Computed values

With PBEsol, we obtain for an SnS-type monolayer of PbSe (in a form with no polar shift, on the polar form's lattice) (remark: not checked against measurements; it has no polar well) an energy referenced to the polar state of 0.00 meV per 4-atom cell.
Calculations on ZrO2 [P4_2/nmc] (tetragonal structure, in tension along [110], other stresses relaxed) with r2SCAN yield a lowest vibrational frequency of a small supercell strained 2.5% in tension (rigid translations removed, imaginary shown as negative) of 2.24 THz.
With r2SCAN+rVV10, we obtain for the reaction 1/2 Cl2(g) → Cl(surface) on Rh(111) slab, initially bare, with Cl surface coverage of 16.1 atoms per square nanometre (0.75 nm² cell) (remark: this method missed its lab check; a rebuilt layer, which a real surface needn't reach; r2SCAN+rVV10's magnetism here may be an artefact) an average ΔE of reaction over the coverage range from zero to the present coverage of -1.40 eV and an avg. reaction energy, initial coverage 12.1 nm⁻², final coverage as stated of -0.80 eV.
With ωB97M-V//r2SCAN+rVV10 with a CCSD(T) cluster correction, we obtain for the etch step (*O)SiF3 + HF(g) + NH3(g) → *OH + NH3(g) + SiF4(g) (HF breaking the last Si-O back bond, with NH3 as the proton's relay; once the site has reacted with 1 HF) on amorphous SiO2 slab with an areal density of 4.1 OH per nm² (at a site where one Si atom starts bonded to F at 1.56, F at 1.57, F at 1.57, O at 1.59 Å, 1.45 nm² cell) (remark: not checked against measurements; one patch of a glass that a learned potential made; one site of one small amorphous model; the product is barely a minimum; the surface is metastable, as it has a lower form) a final-state energy before desorption, relative to the separated reactants of -0.94 eV.
With HSE06-D3(BJ)//r2SCAN+rVV10, we obtain for the etch step SOCl2(g) → 2 Cl (each on 1 W) + SO (on 1 O) (SOCl2 breaking its S-Cl bond) on bare monoclinic WO3(001) (1.08 nm² cell) (remark: not checked against measurements) a reactant adsorption energy before reaction (negative means binding) of -0.67 eV and a reaction energy from the separated reactants to the product of -0.20 eV.
Calculations on the band of the N-H stretch of NH bonded to two Si (one mode per cell) at the reacting site after the step N-H* + HfCl4 → N-HfCl3* + HCl on (0001) surface of β-Si3N4 bearing 6.0 NH2 and 6.0 NH per square nanometer (1.5 nm² cell) with PBEsol (remark: such values missed their lab check in r2SCAN+rVV10; the product may have lower forms) yield a harmonic normal-mode frequency of 3411 cm-1.
With harmonic transition-state theory on optB88-vdW//rev-vdW-DF2, we obtain for the reaction Al(acac)(CH3)* → Al(CH3)* + acac* on Al/Cu-terminated θ-CuAl2(101) (acac: acetylacetonate) (remark: the same calculation in rev-vdW-DF2 missed its lab check on barriers; a much lower path may exist; DFT didn't follow the whole path) a log10 of the rate constant of the forward reaction in s⁻¹ at 200 °C of -1.1, a log10 of the rate constant of the forward reaction in s⁻¹ at 300 °C of 1.8, a log10 of the rate constant of the forward reaction in s⁻¹ at 400 °C of 3.8 and a log10(k_rev/s⁻¹) at 300 °C, per site at unit coverages of 7.3.
Calculations on a surface In atom (bonded to 5 O, and to O of the adsorbate; 0.9 Å below the adsorbate-free surface's top heavy atom) beside intact adsorbed EtOH on uncovered (111) face of In2O3 in its bixbyite form (coverage 0.56 per nm²) with PBEsol ΔSCF on r2SCAN+rVV10 geometries (remark: its calibration, in a metal, may not carry over) yield an In 3d5/2 binding energy (referenced to the vacuum level of the adsorbate-free surface, calibrated to one measured line) of 449.24 eV.
Calculations on the reaction Si-H* + InMe3 → Si-InMe2* + CH4 (ligand exchange on a hydrogen-ended surface) on 4H-SiC(0001) with 1 ML H (one per top Si) (0.98 nm² cell) with HSE06-D3(BJ)//r2SCAN+rVV10 with a CCSD(T) cluster correction (remark: not checked against measurements; on the hexagonally stacked one of this polytype's two terraces) yield an intrinsic activation energy (adsorbed state to transition state) of 1.96 eV, an energy of the activated complex with the isolated reactants taken as zero of 1.41 eV, an activation barrier for the reverse reaction, starting from the adsorbed products of 2.61 eV and an overall activation energy (maximum energy increase from any state to any later state, including desorption) of 1.96 eV.
Calculations on a Ni dopant on an In site in Al3InP4 [P-43m] (an ordered alloy, in the growth that favours it most, with chemical potentials relative to the elements of -0.66 eV for Ni and -0.45 eV for In) with r2SCAN with HSE06 band edges (remark: not converged with the cell's size; not checked against measurements) yield a formation energy at the VBM for charge state +1 of 1.92 eV.
Calculations on the W interstitial in monoclinic HfO2 [P2_1/c] (net spin 1 μB at charge +3 and 0 μB at charge +2) with HISS + one-dimensional multiphonon theory with HSE06 coupling (remark: other routes probably dominate; such values missed their lab check badly, and real capture can be far faster) yield an electron trapping cross-section at 300 K, direct multiphonon mechanism, trap charge +3 before capture of 8.5e-22 cm².
Calculations on the reaction CH3C(CH3)C(CH3)CH3* → CH3C(CH2)C(CH3)CH3* + H* on Al/Ru-terminated RuAl(110) with RPBE//rev-vdW-DF2 yield an apparent activation energy relative to the gas-phase reactant of 0.79 eV.